Calculations on CaCo2SiSb [I4mm] (+2.4% biaxial strain in the (001) plane, other dimensions held) with LDA yield an electronic DOS in a window of about ±0.2 eV centered on the Fermi energy of 0.777 states/eV per atom.
Calculations on Hf3Ru2Cu [P4/mmm] with HSE06 yield an electronic DOS in a window of about ±0.2 eV centered on the Fermi energy of 0.379 states/eV per atom.
Calculations on rhombohedral La2SbTe [R-3m, no. 166] with r2SCAN yield an electronic DOS in a window of about ±0.2 eV centered on the Fermi energy of 0.464 states/eV per atom, a Fermi velocity averaged over the Fermi surface of 5.895 10⁵ m/s, an intraband plasma frequency ω_p (isotropic average) of 3.935 eV, an in-plane Drude plasma frequency of 3.947 eV, a bare c-axis plasma frequency ω_p,c of 3.910 eV and a direction-averaged resistivity scaling figure of merit (ρ_0λ) of 21.55 10⁻¹⁶ Ω m².
Calculations on tetragonal LaLu2Zn [P4mm, no. 99] with r2SCAN yield an electronic DOS in a window of about ±0.2 eV centered on the Fermi energy of 1.043 states/eV per atom, a Fermi velocity averaged over the Fermi surface of 2.716 10⁵ m/s, an intraband plasma frequency ω_p (isotropic average) of 3.050 eV, an in-plane Drude plasma frequency of 3.348 eV, a bare c-axis plasma frequency ω_p,c of 2.343 eV and a direction-averaged resistivity scaling figure of merit (ρ_0λ) of 20.08 10⁻¹⁶ Ω m².
With LAK, we obtain for tetragonal HfRu2Sb2 [I4/mmm, no. 139] an electronic DOS in a window of about ±0.2 eV centered on the Fermi energy of 0.424 states/eV per atom.
Calculations on cubic MnFeNiGa [F-43m, no. 216] with PBEsol+SOC yield an electronic DOS in a window of about ±0.2 eV centered on the Fermi energy of 0.634 states/eV per atom, a maximum site-projected spin moment of 2.786 μB and a max. abs. orbital moment on a single atom of 0.021 μB.
Calculations on trigonal Zr3SSeTe4 [P3m1, no. 156] with BEEF-vdW yield an electronic DOS in a window of about ±0.2 eV centered on the Fermi energy of 0.233 states/eV per atom.
With HSE06, we obtain for tetragonal LuNiSiN [P4/nmm, no. 129] an electronic DOS in a window of about ±0.2 eV centered on the Fermi energy of 0.225 states/eV per atom.
Calculations on orthorhombic TiZnSi [Cmcm, no. 63] with LDA yield an electronic DOS in a window of about ±0.2 eV centered on the Fermi energy of 0.623 states/eV per atom.
Calculations on cubic HfCu3 [Pm-3m, no. 221] with PBEsol yield an electronic DOS in a window of about ±0.2 eV centered on the Fermi energy of 1.030 states/eV per atom and a Fermi velocity averaged over the Fermi surface of 3.381 10⁵ m/s.
Calculations on cubic nickel mononitride [F-43m, no. 216] with r2SCAN yield an electronic DOS in a window of about ±0.2 eV centered on the Fermi energy of 0.869 states/eV per atom and a Fermi velocity averaged over the Fermi surface of 5.100 10⁵ m/s.
Calculations on PdCu2 [C2/m] (+2.4% uniaxial strain along [100]) with SOGGA yield an electronic DOS in a window of about ±0.2 eV centered on the Fermi energy of 0.386 states/eV per atom, an E_strain of 2.530 meV/atom and a σ_uniaxial (tensile > 0) of 2.685 GPa.
With HSE12, we obtain for rhombohedral SrMgNiGa [R3m, no. 160] an electronic DOS in a window of about ±0.2 eV centered on the Fermi energy of 0.411 states/eV per atom and a Fermi velocity averaged over the Fermi surface of 6.827 10⁵ m/s.
Calculations on PtCd5 [P-62m] with HSE06 yield an electronic DOS in a window of about ±0.2 eV centered on the Fermi energy of 0.252 states/eV per atom.
Calculations on Rh3Ir [Pm-3m] (-1.5% uniaxial strain along [001]) with SCAN yield an electronic DOS in a window of about ±0.2 eV centered on the Fermi energy of 1.163 states/eV per atom and a Fermi velocity averaged over the Fermi surface of 5.359 10⁵ m/s.
Calculations on ZrHf3Al2C2 [P3m1] with r2SCAN yield an electronic DOS in a window of about ±0.2 eV centered on the Fermi energy of 0.292 states/eV per atom.